When the (101) facet of niobium pentoxide (Nb2O5) in C2/c, monoclinic is calculated with r2SCAN meta-GGA (remark: on (101), O next to Nb, H to O), the dissociation barrier of adsorbed H2O with the functional used in this calculation is 0.32 eV and the transition-state energy for H2O dissociation with the trial's functional is -0.69 eV.

We ran r2SCAN meta-GGA on the (10-14) KInO2 surface in R-3m, rhombohedral (remark: on (10−14), O next to In, H to In and O) and found that its dissociation barrier of adsorbed H2O with the functional used in this calculation is 0.27 eV and its transition-state energy for H2O dissociation with the trial's functional is -0.61 eV.